Computed values

- NiPdGe₂ (010) in Pmn2₁, 11.3 Å thin film: DFT (PBE) average nearest-neighbour interatomic distance 2.441 angstrom, film thickness measured between the outermost atomic centers 10.35 angstrom, shortest interatomic distance 2.388 angstrom
- AgCuS (100) in Cmcm, 5.8 Å thin film: DFT (PBEsol) average nearest-neighbour interatomic distance 2.261 angstrom, film thickness measured between the outermost atomic centers 4.484 angstrom, shortest interatomic distance 2.150 angstrom
- AgGaAsBr (010) in Cc, 8.3 Å thin film: DFT (PBEsol) average nearest-neighbour interatomic distance 2.467 angstrom, film thickness measured between the outermost atomic centers 6.907 angstrom, shortest interatomic distance 2.395 angstrom
- KSbSe₂ (001) in P2/c, 18.8 Å thin film: DFT (PBE) average nearest-neighbour interatomic distance 2.767 angstrom, film thickness measured between the outermost atomic centers 16.05 angstrom, shortest interatomic distance 2.512 angstrom
- AlSc₂N₃ (001) in Immm, 18.5 Å thin film: DFT (PBE) average nearest-neighbour interatomic distance 2.109 angstrom, film thickness measured between the outermost atomic centers 16.71 angstrom, shortest interatomic distance 1.975 angstrom
- NbIr₃, film, in (111) orientation,, ~9 Å thick, outermost Ir replaced by Rh: DFT (PBE) average nearest-neighbour interatomic distance 2.638 angstrom, separation of the outermost nuclei along the surface normal 6.671 angstrom, minimum distance d_min from a substitution site to any atom in the rest of the slab 2.611 angstrom
- monoclinic HfO2 in P21/c, (001) surface, 7.8 Å film: DFT (PBEsol) (remark: doubtful: the cells may differ in a second way, such as a distortion that only some of them made, so their differences needn't come from the stated change) average nearest-neighbour interatomic distance 1.988 angstrom, shortest interatomic distance 1.967 angstrom
- PtSn4 in Ccce, (001) surface, 9.6 Å film: DFT (PBEsol) average nearest-neighbour interatomic distance 2.676 angstrom, film thickness measured between the outermost atomic centers 8.346 angstrom, shortest interatomic distance 2.629 angstrom